Sr2Cu2ZnO2Te2 [I4/mmm] | r²SCAN | volume 18.9 Å³ per atom
AgCO3 [#63] | r²SCAN | volume 13.6 Å³ per atom
Ge3Ir2Te3 [#148] | r2SCAN+rVV10 | density 9.04 g/cm³ | cohesive energy 4.72 eV/atom
Pb2Sb3O9Br [#147] | r2SCAN+rVV10 | volume 16.7 Å³ per atom
ThRuInH2 [#194] | GGA-PBEsol | formation energy -0.38 eV per atom
CsHf3Te3 [P63/m], (12-30) surface | r2SCAN+rVV10 | work function 3.41 eV
Zn2AlPN4 [#7] | HSE06 | formation energy -0.78 eV per atom
(001)-oriented Lu2NiSi6 surface [#12], no spin | r²SCAN | work function 4.95 eV
Hf12Al4C9 [#162], neutral vacant Al site | r²SCAN | change of the net moment by a vacancy 0.00 μB
SrIn2As2 [P63/mmc] | r²SCAN | density 5.44 g/cm³ | energy above competing phases -62 meV/atom | cohesive energy 3.27 eV/atom
(120)-oriented AgInGeS4 surface [#33] | r²SCAN (remark: perhaps lowered by a distortion) | surface energy 0.37 J/m²
LiCu4Cd10Ga5S20 [P2] | HSE06 | calculated band gap 1.66 eV
ZrTe2O8 [#3] | r²SCAN | formation energy -1.68 eV per atom
(001)-oriented Mn3Ga7 surface [#12] | r²SCAN | work function 4.25 eV
Sn2GeO6 [#136] | r²SCAN | formation energy -1.82 eV per atom
La2Y3TaWO12 [#5] | r²SCAN | volume 14.1 Å³ per atom
Co3OsIr2 [#189] | r²SCAN | volume 12.7 Å³ per atom
Ag2GeTe3 [Cc], (021) surface | r2SCAN+rVV10 (remark: may be polar) | surface energy 0.44 J/m²
BaLaAlHfO6 [#146] | r²SCAN | volume 12.7 Å³ per atom
Ba2RhPd [#51] | r²SCAN (remark: the magnetic order is undecided) | largest atomic moment 0.28 μB | magnetisation 0.03 T | size of the spin polarisation at Fermi level 20 % | lead of parallel spins over the best other order 1 meV per magnetic atom
SrBeS2 [#122] | r²SCAN | volume 20.2 Å³ per atom
Hf2TiAl [I4/mmm] | r²SCAN | density 9.35 g/cm³ | energy above competing phases 55 meV/atom | cohesive energy 5.47 eV/atom | states at Fermi level 0.88 per eV per atom
CaIn2AlH4 [#121] | r2SCAN+rVV10 | volume 15.8 Å³ per atom
Ni3IrO6 [R3] | r²SCAN | largest atomic moment 1.37 μB | magnetisation 0.36 T | size of the spin polarisation at Fermi level 100 %